DFT results

According to DFT (r2SCAN), a (110) slab of Ca2AcMg4Ge4 (calcium actinium magnesium germanide) (Immm) has a surface energy γ of 0.89 J/m².

At the HSE06 defect energies in mass action level, Zn-doped GaSe (10^17.5 cm⁻³) grown at 900 °C with an anion share of 1 (remark: in holes, at the solubility limit) shows a log10 of the doping limit in cm⁻³ of 16.14.

According to r2SCAN+rVV10, a (301) slab of SnCs2BrF5 (I4mm) has a surface energy γ of 0.18 J/m².

According to r2SCAN, against HSE06's band edges, H_i in La2ZrS5 (lanthanum zirconium sulfide) (Pnma) has a depth of the donor charge transition level from the CBM of 0.42 eV, an acceptor ionisation energy (EA − EV) of 1.45 eV and a deepest defect level measured from the nearest band edge of 0.42 eV.

At the LDA (charged gate) level, H|Ge1Si1|H at −3% strain with 3.1×10¹² electrons per cm² shows a band gap change due to the Stark effect of 53 meV, a Vg of 1.38 V and a CET of 1.87 nm.

At the PBEsol level, Si: the Si(001) surface with 1 C, 1 Si, 1 Sn and 2 H added, structure c4a439 shows an energy relative to the initial configuration of -0.01 eV.

According to DFT (r2SCAN), magnesium orthotellurate (Mg3TeO6) (R-3) has a bulk modulus B of 137 GPa.

At the DFT (r2SCAN) level, a (10-11) slab of 3R-calcium disilicide (R-3m) shows a surface energy γ of 1.03 J/m².

According to DD-r2SCANH with spin-orbit coupling, SrYScO4 (strontium yttrium scandium oxide) (P4_122) has a bandgap difference (lowest direct − fundamental, DD-r2SCANH) of 0.00 eV.

At the hybrid DFT (HSE06) level, Ba2ZnAs2 (barium zinc arsenide) (Ibam) shows a calculated band-gap energy of 1.17 eV.

At the r2SCAN+rVV10 level, a (001) slab of LaSnTe3 (lanthanum tin telluride) (P4/nmm) shows a WF of 4.30 eV.

At the DFT (r2SCAN) level, Al2O3: α-Al2O3 with 1 C, 1 N and 1 H added, and 1 Al removed, in charge state −1, structure ead434 shows an energy relative to the initial configuration of -1.01 eV.

At the r2SCAN level, Si, doped with 10^19.8 cm⁻³ Ga, grown at 900 °C shows a log10 hole carrier concentration (cm-3) of 19.80, a log₁₀ solid solubility (cm⁻³) of 20.09 and a dopant supersaturation of -0.132 eV.

At the DFT (r2SCAN) level, Nb2HSe4 (Pmma) shows a formation energy from the elements of -0.93 eV atom⁻¹.

At the DFT (r2SCAN) level, Cs2Mg2S3O12 (P2_13) shows a volume per atom of 13.7 A^3/atom.

At the RPBE adsorption energies and vibrations in a desorption rate by detailed balance level, Pt3Sn/Pt(111) at +1.5% strain, 150 °C shows a temperature of desorption of 326 K.

According to hybrid DFT (HSE06), lead metagermanate (PbGeO3) (P2_1/c) has a calculated min. direct gap of 3.66 eV.

At the optB86b-vdW level, AlGaPSe (R-3m) shows a formation energy from the elements of -0.60 eV atom⁻¹.

According to RPBE, a (011) slab of NbPS (Immm) has an Ead of H using RPBE of -0.03 eV, an Ead of S using RPBE of 0.02 eV and a DFT-RPBE ΔΔE_ads(H − S) of -0.05 eV.

At the DFT (r2SCAN) level, AcCo2P2 (actinium cobalt phosphide) (I4/mmm) shows a density of 7.99 g/cm^3, an energy above the lowest-energy combination of other phases of 26 meV/atom, a crystal binding energy relative to isolated atoms of 4.90 eV atom⁻¹ and an electronic DOS g(EF) of 0.59 per eV per atom.

At the HSE (33% exact exchange) defect energies in mass action level, GaAs, doped with 10^18.2 cm⁻³ Be, grown at 550 °C with anion share 0.55 and 10^−1 bar of hydrogen, annealed at 400 °C (remark: an upper limit) shows a log10 of the number of compensating elementary charges per cm³ of 12.

According to RPBE, Pt/Ir/Pt(111) at −1% strain has a lowest exchange energy Eex with the second layer of 0.40 eV and an electrochemical dissolution potential of 1.38 V.

According to HSE (25% exact exchange in Si, 33% in Ge) defect energies with mass action, gallium-doped Si–39% Ge alloy grown at 650 °C with a dopant concentration of 10^19.33 cm⁻³ has a log10 hole carrier concentration (cm-3) of 19.33 and a dopant supersaturation of -0.112 eV.

At the r2SCAN+rVV10 level, HfGeS (P4/nmm) shows a formation energy from the elements of -1.23 eV atom⁻¹.